## hexagonal CaNi5 in P6/mmm, #191
r²SCAN, from the Fermi surface results
mean plasma frequency: 4.41 eV

## hexagonal TlBiSb in P-6m2, #187
r2SCAN results
net magnetization: 0.00 Bohr magnetons per atom

## tetragonal HgHfF6 in I4/m, #87, gap: own, wavelength: 589, thickness: 500
r2SCAN results
calculated absorption onset relative to the band gap: 0.59 eV
calculated Kane energy at the minimum direct band gap: 0.13 eV
spread of the absorption onset energy E_onset between polarisations: 0.04 eV
abs. coeff. (589 nm): 0.00 per μm
photovoltaic efficiency limit for an absorber thickness of 500 nm: 0.0 %
optical constant n at 589 nm: 1.53

## CaAgBr3 in R3c
HSE06 results
calculated minimum direct band gap: 3.57 eV

## monoclinic Ge2ICl3 in Cm, #8
DD-r²SCANH with spin-orbit coupling results
calculated E_gap: 2.27 eV

## Cs3H(SH)2 in C2
HSE06 results
calculated E_gap: 3.92 eV

## trigonal Nb3TcB2As2 in P3m1, #156
r2SCAN results
atomic volume: 14.5 A^3/atom

## triclinic Re3Se4Cl in P-1, #2
r²SCAN+rVV10 results
effective hole mass mh* along the direction of largest mass: 1.92 mₑ
splitting between the top two valence bands at the VBM: 0.14 eV
minimum energy separation to the next conduction band for states near the CBM: 0.35 eV
minimum energy spacing between the highest and second-highest valence bands near the band edge: 0.03 eV
smallest principal electron effective mass in the layer plane: 1.18 mₑ
intralayer anisotropy factor of me* (largest/smallest): 1.4

## TlVO2(SeO3) in Pna21
r2SCAN results
net magnetization: 0.00 Bohr magnetons per atom

## TlNbO4 in P2/c
r2SCAN results
calculated density: 7.80 g/cc
cohesive energy Ec: 5.35 eV atom⁻¹

## rhombohedral Bi2TeF4 in R-3m, #166
r2SCAN results
high-frequency dielectric constant ε∞: 8.21
min. optical phonon freq.: -84 cm^-1
frequency of the highest optical mode at the Γ point (LO–TO splitting included): 413 cm^-1

## rhombohedral Ba2Pt in R-3m, #166
PBEsol results
ω_log: 6.4 meV
electron–phonon coupling constant times mean square phonon energy: 9 meV²

## trigonal BaRe2O8 in P-3m1, #164
r2SCAN results
calculated density: 5.17 g/cc
formation energy with respect to competing phases: 39 meV per atom
cohesive energy Ec: 5.79 eV atom⁻¹
experiment: BaRe2O8 (phase not stated): density 5.91 g/cm³

## trigonal Tl2TeO3 in P-3m1, #164
r2SCAN results
minimum directional electron effective mass: 1.31 mₑ
electron effective mass in the heaviest direction: 3.11 mₑ
electron effective mass for density of states calculations: 3.63 mₑ
CB to CB+1 separation ΔE at the CBM k-point: 0.22 eV
minimum energy separation to the next conduction band for states near the CBM: 0.02 eV
mh* along the lightest direction: 1.24 mₑ

## cubic Sc2TcAu in Fm-3m, #225, wavelength: 633, thickness: 10
r2SCAN results
CIELAB chroma: 3
solar absorptance of a flat surface: 38 %
T_vis (daylight, 10 nm thick film): 28 %
energy width of the hyperbolic regime: 0.00 eV
polarization-dependent reflectance difference (633 nm): 0 points
mean absorption cross section per unit volume of a small sphere in water at wavelengths from 400 to 700 nm: 17.0 μm² per μm³

## tetragonal PdAuAl4 in P4/mmm, #123
PBE results
atomic volume: 18.1 A^3/atom